DD-PBE0 run on single F-for-O substitution in an amorphous oxide with cation composition In:Ga:Zn = 5:1:6, Fermi level at the conduction band minimum, against ½F2 and ½O2 (remark: a learned potential made the glass; not checked against measurements; some sites trap no further electrons; some of its traps are shallow in r2SCAN, and may ionise in a larger cell) finished: root-mean-square deviation of the formation energy from its site average, charge -1 = 0.59 eV
r2SCAN meta-GGA run on interstitial hydrogen in amorphous indium gallium zinc oxide (In:Ga:Zn = 1:3:2), Fermi level at the conduction band minimum, against ½H2 (remark: a learned potential made the glass; not checked against measurements) finished: root-mean-square deviation of the formation energy from its site average, charge +1 = 0.21 eV, site-to-site spread (1σ) in the formation energy of the -1 state with only the hydride counted for the -1 state = 0.20 eV
HSE06 (relaxed in HSE06) run on oxygen vacancy in low-density amorphous InGaZnO4 (5.53 g/cm³), Fermi level at the conduction band minimum, against ½O2 (remark: a learned potential made the glass; not checked against measurements) finished: root-mean-square deviation of the formation energy from its site average, charge +2 = 0.62 eV
HSE06 hybrid DFT run on single F-for-O substitution in an amorphous oxide with cation composition In:Ga:Zn = 2:3:1, Fermi level at the conduction band minimum, against ½F2 and ½O2 (remark: a learned potential made the glass; not checked against measurements) finished: root-mean-square deviation of the formation energy from its site average, charge +1 = 0.47 eV
HSE06 hybrid DFT run on oxygen vacancy in amorphous In–Ga–Zn–O (In:Ga:Zn = 3:1:2), Fermi level at the conduction band minimum, against ½O2 (remark: a learned potential made the glass; not checked against measurements) finished: root-mean-square deviation of the formation energy from its site average, charge +2 = 0.60 eV
DD-PBE0 run on O vacancy capturing one H in amorphous In-Ga-O (In:Ga = 1:1), Fermi level at the conduction band minimum, against ½O2 and ½H2 (remark: a learned potential made the glass; not checked against measurements) finished: root-mean-square deviation of the formation energy from its site average, charge +1 = 0.40 eV
HSE06 hybrid DFT run on substitutional fluorine impurity (F_O) in amorphous In2O3, Fermi level at the conduction band minimum, against ½F2 and ½O2 (remark: a learned potential made the glass; not checked against measurements; some sites trap no further electrons) finished: root-mean-square deviation of the formation energy from its site average, charge +1 = 0.34 eV
r2SCAN meta-GGA run on interstitial chlorine in amorphous indium gallium zinc oxide (In:Ga:Zn = 10:1:1), Fermi level at the conduction band minimum, against ½Cl2 (remark: a learned potential made the glass; not checked against measurements) finished: root-mean-square deviation of the formation energy from its site average, charge -1 = 0.57 eV
r2SCAN meta-GGA run on single F-for-O substitution in an amorphous oxide with cation composition In:Ga:Zn = 2:1:2, Fermi level at the conduction band minimum, against ½F2 and ½O2 (remark: a learned potential made the glass; not checked against measurements; some sites trap no further electrons) finished: root-mean-square deviation of the formation energy from its site average, charge +1 = 0.31 eV
HISS run on an O vacancy holding two H in amorphous Ga-Zn oxide (Ga:Zn = 1:5), Fermi level at the conduction band minimum, against ½O2 and ½H2 (remark: a learned potential made the glass; not checked against measurements) finished: root-mean-square deviation of the formation energy from its site average, charge +2 = 0.36 eV, root-mean-square deviation of the formation energy from its site average, charge 0 = 0.69 eV
HISS run on F on O's site in amorphous In-Ga oxide (In:Ga = 2:1), Fermi level at the conduction band minimum, against ½F2 and ½O2 (remark: a learned potential made the glass; not checked against measurements) finished: root-mean-square deviation of the formation energy from its site average, charge +1 = 0.39 eV
DD-PBE0 run on interstitial O in amorphous In-Ga oxide (In:Ga = 1:5), Fermi level at the conduction band minimum, against ½O2 (remark: a learned potential made the glass; not checked against measurements, and a related check on crystals missed) finished: root-mean-square deviation of the formation energy from its site average, charge 0 = 0.14 eV, root-mean-square deviation of the formation energy from its site average, charge -2 = 0.44 eV